Computed values

Compound	Symmetry	Case	Method	Defect formation energy [eV]
Mg<sub>2</sub>Hg<sub>2</sub>ZnS<sub>5</sub>	Cm	neutral S vacancy (next to 1 Hg, 1 Mg and 2 Zn), 30-atom cell, from the pure elements	BLYP	2.33